formula & functional & remark & standard deviation σ across sites of the energy of H bound as O–H beside two trapped electrons with respect to hydridic H, both at charge -1 [eV] \\
\hline
interstitial H in amorphous InGaZnO₄ (cooling rate of 3 × 10¹² K/s) & HISS & a learned potential made the glass; not checked against measurements; some of its traps are shallow in r2SCAN, and may ionise in a larger cell & 0.42 \\